r2SCAN+rVV10 predicts that a rearranged form of amorphous Si3N4 with NH2 and NH, after adsorbing 6.9 HF per nm² (1.16 nm² cell) (remark: a rebuilt layer, which a real surface needn't reach; one patch of a glass that a learned potential made) has an average Bader charge on added F atoms coordinated to 1 Si of -0.88 e and an average F–Si distance for added F with 1 bonded Si neighbours of 1.609 Å.
transition-state theory on HSE06-D3(BJ)//r2SCAN+rVV10 predicts that the reaction O-H* + HfCp(NMe2)3 → O-Hf(C5H5)(NMe2)2* + HNMe2 (HfCp(NMe2)3 = (cyclopentadienyl)tris(dimethylamido)hafnium) at a full inhibitor layer of HCOOH (bound by HCOOH + OH* → CHO2* + H2O; 4.1 per nm²), less one molecule per cell, on amorphous SiO₂ with 4.1 OH/nm² (1.45 nm² cell, gas at 10 Pa) (remark: not checked against measurements; from a constrained structure, not a true saddle; one patch of a glass that a learned potential made; other bonds change too; the slab has a lower form; with estimated vibrations) has a lg(r_net / s⁻¹) per site, competing pathways excluded, T = 150 °C of 4.1, a lg(r_net / s⁻¹) per site, competing pathways excluded, T = 250 °C of 4.1 and a lg(r_net / s⁻¹) per site, competing pathways excluded, T = 350 °C of 4.0.